Calculated properties

the first transition state in the aqueous cleavage of the B-N bond of B(OH)2-NHB(NH2)2 (a cluster model of boron nitride) by HF2⁻ (3 further explicit waters, etchant at 1 mol/L, associative path; at this point: B-F forms) was studied in B3LYP-D4/C-PCM, where its B-N distance (bond to the leaving group) equals 1.483 Å, its magnitude of the imaginary frequency equals 257 cm-1, its B-F distance (forming bond) equals 2.000 Å and its angle between the forming bond and the bond to the leaving group equals 98 degrees.
CH$_{2}$NH$_{2}$* → CHNH$_{2}$* + H* on Mo(111) was studied in optB88-vdW//rev-vdW-DF2 (remark: the same calculation in rev-vdW-DF2 missed its lab check), where its activation barrier from the adsorbed reactant equals 0.67 eV.
Within rev-vdW-DF2, Me-amd adsorbed on Al/Ni-terminated NiAl(110) precovered with 5.3 Al(CH3) per nm² (0.94 nm² cell, Me-amd: N,N'-dimethylacetamidinate) (remark: this method missed its lab check on clean surfaces; an adsorbed state may be short-lived) is found to have a formation energy (against CH4(g), NH3(g) and H2(g)) of 4.18 eV and a change in adsorption energy from the clean surface (positive if weaker) of 1.00 eV.
Within rev-vdW-DF2 on r²SCAN+rVV10 geometries, one Zn atom on a substrate-free 1T-SnS$_{2}$ single layer with an isolated S vacancy in the upper atomic plane of S (remark: the same calculation in r2SCAN+rVV10 missed its lab check; a lower state that displaces an atom of the sheet isn't counted) is found to have a binding energy (at its deepest site, against the free atom, positive if bound) of 1.69 eV and an energy relative to an adatom on the pristine sheet (at its deepest site) of -0.81 eV.
The reaction NH2* + tBuCOOH → O2CtBu* + NH3 (tBuCOOH = pivalic acid) on a-Si$_{3}$N$_{4}$ with 4.3 NH$_{2}$/nm² and 4.3 NH/nm² (1.16 nm² cell) was studied in ωB97M-V//r²SCAN+rVV10 (remark: r2SCAN+rVV10 missed its lab check on barriers; its edge-sharing tetrahedra may be unusually reactive; one patch of a glass that a learned potential made; the slab has a lower form), where its activation barrier (from the adsorbed state) equals 0.73 eV and its transition-state energy (relative to the separated reactants) equals -0.29 eV.
the reaction SiCl2I* → SiClI* + Cl* on Si-terminated Mo3Si(110) was studied in optB88-vdW//rev-vdW-DF2 (remark: not checked against measurements), where its reaction energy (each species adsorbed separately) equals 0.16 eV.
trisilylamine adsorbed on dried amorphous SiO2, with strained, exposed Si and 1.4 free OH per nm² (coverage 0.69 per nm², intact) was studied in ωB97M-V//r²SCAN+rVV10 (remark: the same calculation in r2SCAN+rVV10 missed its lab check; one small patch, and a learned potential made the glass; the surface is metastable, as it has a lower form; at best metastable, as a reacted form is lower in r2SCAN+rVV10), where its adsorption energy (negative if bound) equals -1.35 eV.
Within rev-vdW-DF2//r²SCAN+rVV10, the reaction [C4H9S]* + AlMe3 → Me* + [C4H9S]AlMe2* (AlMe3 = trimethylaluminium) at a full inhibitor layer of butanethiol (bound by BuSH → C4H9S* + ½ H2; 5.7 per nm²), less one molecule per cell, on bare Ru(0001) surface (1.57 nm² cell) (remark: not checked against measurements) is found to have a reaction energy (from the separated reactants to the adsorbed products) of -0.73 eV.
Within PBEsol, a supported In_6 cluster on bare MgO(100) (lowest form found, unreacted with the surface) (remark: the same calculation in r2SCAN+rVV10 missed its lab check) is found to have a binding energy per atom against isolated adatoms (positive if bound) of 1.24 eV, an energy to detach one atom as an isolated adatom of 1.71 eV, a binding energy per atom against free atoms (positive if bound) of 2.00 eV, an energy to split into adsorbed clusters of 4 and 2 atoms of 1.29 eV and an energy to split into adsorbed clusters of 3 and 3 atoms of 2.31 eV.
gaseous GaCl(NMe2)2 (name: chlorobis(dimethylamido)gallium) was studied in ωB97M-V//ωB97X-D3(BJ), where its change in the cation's energy on relaxing from the neutral's geometry equals -0.29 eV.
oxygen vacancy near the a-Al$_{2}$O$_{3}$/a-SiO$_{2}$ interface (5.9 Å into the amorphous SiO2 from interface 1, at a site bonded to 2 Si) was studied in r²SCAN (remark: one site in one model; not converged with the cell's size; the same calculation in HSE06 missed its lab check), where its transition level above valence band of amorphous Al2O3 (+2/+1) equals 1.48 eV and its transition level above valence band of amorphous Al2O3 (+1/0) equals 1.65 eV.
Within transition-state theory on rev-vdW-DF2//r²SCAN+rVV10, the reaction BuSH → SBu* + H* (by S-H scission; BuSH = butanethiol) on bare Cu(111) surface (0.88 nm² cell, gas at 10 Pa) (remark: this method missed its lab check on sticking probabilities) is found to have a Arrhenius activation energy of the reaction from the adsorbed state (250 °C) of 0.36 eV, a log10 of the rate constant of the reaction from the adsorbed state in s⁻¹ (250 °C) of 9.6, a log10 of the reverse rate constant in s⁻¹ (250 °C) of 4.4 and a log10 of the reaction probability per collision (250 °C) of -0.2.
Within r²SCAN+rVV10, a rutile cell of 8 TiO$_{2}$ formula units with 1 Ti replaced with Y and 1 Li inserted interstitially (lowest arrangement found, stress-free, space group P1) (remark: not checked against measurements) is found to have an effective coordination number of Y of 6, a largest displacement of Y from its ideal site of 0.03 Å, a largest displacement of O from its ideal site of 0.33 Å, a mean bond length of Li of 1.940 Å, a shortest bond of Li of 1.840 Å and an effective coordination number of Li of 4.7.
Within ωB97X-D3(BJ), the vapor-phase conversion of SiH(CH$_{3}$)$_{3}$ and Al(CH$_{3}$)$_{3}$ into Si(CH$_{3}$)$_{4}$ and AlH(CH$_{3}$)$_{2}$ by exchange of ligands is found to have an activation entropy at 298 K and 1 bar (from separated reactants, singlet path) of -184.7 J/(mol K) and a zero-point contribution to the activation enthalpy (from separated reactants, singlet path) of 11.1 kJ/mol.
Within rev-vdW-DF2, the reaction CH3O* → CH3* + O* on Si-terminated C49-TiSi2(021) (axes a < c < b) (remark: this method missed its lab check) is found to have an activation barrier from the adsorbed reactant of 1.50 eV.
Within HSE06 on r²SCAN geometries, an O atom (bonded to 4 In; 3.01 Å from the defect) at interstitial H (charge +1; as a hydroxyl; nearest metals In at 2.6 Å, In at 2.8 Å, In at 2.9 Å, In at 3.2 Å and In at 3.3 Å) in In$_{2}$O$_{3}$ (amorphous) (remark: such values missed their lab check; a learned potential made the glass) is found to have a quadrupole coupling C_Q of ¹⁷O of -2.66 MHz.
Within HSE06 ΔSCF on r²SCAN geometries, an aluminum-on-hafnium substitution adjacent to a vacant oxygen site in monoclinic HfO$_{2}$ (charge -1, on the O site with 4 Hf at 2.14 to 2.25 Å, atom: O with 1 Al at 1.85 Å and 2 Hf at 2.03 to 2.13 Å, 1.9 Å from the defect) (remark: such values missed their lab check) is found to have a core-level O 1s binding-energy shift (relative to the same site in the perfect crystal) of -0.36 eV and a core-level O 1s binding-energy shift (relative to the mean over O's sites in the perfect crystal) of -0.62 eV.
Within r²SCAN+rVV10, the reaction Si2H6(g) → Si2H5* + H* (dissociative adsorption) at the two atoms of one dimer (bare Si and bare Si) on clean Si(001)-(2×1) with one C substituted at the closest like top-layer site that is not bonded to the reaction site (2.36 nm² cell) (remark: this method missed its lab check on barriers) is found to have an activation barrier (from the adsorbed state) of 0.14 eV, a transition-state energy (relative to the separated reactants) of -0.47 eV, a reverse barrier of 2.03 eV and an overall barrier (largest rise from any state to a later one) of 0.14 eV.
Within PBEsol, wurtzite AlN doped with 16.7% B on the cation sites ((0001) film at -3% biaxial strain, one quasi-random Al40B8N48 cell, lowest unconstrained path found for polarization reversal in 48 formula units) (remark: not checked against measurements) is found to have a switching barrier of 85.5 meV per formula unit.
Within CCSD(T)//PBE0-D3(BJ), the gas-phase reaction Al(hfac)(CH3)2 → Al(CF2C(O)CHC(CF3)O)(CH3) + CH3F (hfac: hexafluoroacetylacetonate) (remark: not checked against measurements) is found to have a reaction enthalpy at 298 K of 131.8 kJ/mol.
Within r²SCAN+rVV10, the band of the rock of CH3 bonded to Si (the higher in wavenumber of 2 such; 3 modes per cell) at the reacting site after the step O-H* + SiMe3(NMe2) → O-SiMe3* + HNMe2 on amorphous Al$_{2}$O$_{3}$ with a surface OH density of 7.2 nm⁻² (1.1 nm² cell) (remark: one small patch, and a learned potential made the glass; the product may have lower forms) is found to have a share of the named motion in the band of 79 %.
Within r²SCAN, an O atom (bonded to 2 In and 2 Zn; 2.78 Å from the defect) at interstitial H (charge +1; as a hydroxyl; nearest metals Zn at 2.4 Å, Zn at 2.5 Å, In at 2.5 Å, Zn at 2.5 Å and Ga at 2.6 Å) in a-In–Ga–Zn–O with cation ratio In:Ga:Zn = 5:1:6 (remark: such values missed their lab check; a learned potential made the glass) is found to have a quadrupole coupling C_Q of ¹⁷O of 1.15 MHz and a field-gradient asymmetry η of 0.88.
Cleavage fracture on (0001) planes in Co (P6$_{3}$/mmc) (cut between atomic planes 1.98 Å apart) was studied in r²SCAN on rescaled PBEsol geometries (remark: not checked against measurements), where its relaxed work of separation (both faces together, in the 1×1 cell) equals 4.39 J/m², its rigid work of separation (both faces together, unrelaxed) equals 4.56 J/m² and its peak traction (in rigid separation, estimated at PBEsol's peak opening) equals 34.6 GPa.
Within r²SCAN+rVV10//rev-vdW-DF2, Al(CH$_{3}$CH(CH$_{2}$)CH$_{3}$)2(Me-amd)* → Al(CH$_{3}$CH(CH$_{2}$)CH$_{3}$)2* + Me-amd* on the Al/Rh-terminated RhAl(110) surface (Me-amd: N,N'-dimethylacetamidinate) (remark: this method puts whole depositions too far uphill) is found to have a reaction energy (each species adsorbed separately) of -0.12 eV.
LuPd$_{2}$Si$_{2}$ (I4/mmm) was studied in r²SCAN + Boltzmann transport (remark: this method missed its lab check), where its phonon-limited resistivity at 295 K (along a) equals 22.3 μΩ cm, its phonon-limited resistivity at 295 K (along c) equals 9.33 μΩ cm and its phonon-limited resistivity at 295 K (averaged over directions) equals 15.2 μΩ cm.
interstitial O in non-crystalline In-Ga oxide of metal ratio In:Ga = 2:1 (at a site where it rests at charge 0 as a peroxide ion, with O bonded to Ga at 1.98 Å, In at 2.30 Å, In at 2.32 Å, and O bonded to Ga at 2.13 Å, In at 2.13 Å) was studied in r²SCAN (remark: a learned potential made the glass; not checked against measurements, and a related check on crystals missed; the RPA puts such levels lower in energy; one site in one model), where its transition level below conduction band (0/-2) equals 0.67 eV.
The reaction Hf(NO3)4 → Hf(NO3)3* + NO3* on Cu$_{2}$O(100) with 5.6 bridging OH/nm² (model of native copper oxide) (1.43 nm² cell, gas at 10 Pa) was studied in transition-state theory on HSE06-D3(BJ)//r²SCAN+rVV10 (remark: r2SCAN+rVV10 missed its lab check on sticking probabilities; with estimated vibrations), where its log10 of the rate constant of the reaction from the adsorbed state in s⁻¹ (250 °C) equals -1.6.
Within r²SCAN+rVV10, sulfur atom adsorbed on the clean (100) facet of TiN (coverage 0.86 per nm²) (remark: this method missed its lab check; a bond of the surface opens) is found to have an adsorption energy (negative if bound) of -4.28 eV.
Within HSE06 on r²SCAN geometries, an O atom (bonded to 2 Ga and 1 Zn; 2.98 Å from the defect) at an O vacancy (charge 0; the missing O was bonded to 1 Ga and 2 Zn; nearest metals Ga at 1.4 Å, Zn at 1.6 Å, Zn at 2.2 Å, Ga at 3.1 Å and Ga at 3.5 Å) in amorphous gallium-zinc oxide (1:1 Ga:Zn) (remark: such values missed their lab check; a learned potential made the glass) is found to have a quadrupole coupling C_Q of ¹⁷O of 4.86 MHz.
Within ωB97M-V/C-PCM//B3LYP-D4, the aqueous cleavage of the B-O bond of [B(OH)3-OH]⁻ by H2O2 (keeping its O-O bond) (3 further explicit waters, etchant at 1 mol/L, dissociative path) (remark: this method missed its lab check; the change with temperature is unreliable) is found to have a log10 of the Eyring rate per bond in s⁻¹ (80 °C, 1 mol/L of etchant) of 6.2.
the InHCl + H channel of gas-phase InH$_{2}$Cl dissociation was studied in ωB97M-V//ωB97X-D3(BJ) (remark: not checked against measurements), where its bond dissociation energy at 0 K equals 2.96 eV.
Within harmonic transition-state theory on optB88-vdW//rev-vdW-DF2, the reaction CH3C* → CH3* + C* on Si-terminated HfSi(210) (axes b < c < a) (remark: the same calculation in rev-vdW-DF2 missed its lab check on barriers; the surface itself rearranges) is found to have a log10 of the backward rate constant in s⁻¹ (300 °C, per site at unit coverages) of 6.6.